When the reaction OMe* → H2C=O* + H* (ligand's decomposition on a metal; following MeOH → OMe* + H) on bare Co(0001) surface (0.84 nm² surface cell) is calculated with rev-vdW-DF2//r2SCAN+rVV10 (remark: not checked against measurements), the E_rxn is 0.54 eV and the reaction energy to the product at the most stable site found is 0.47 eV.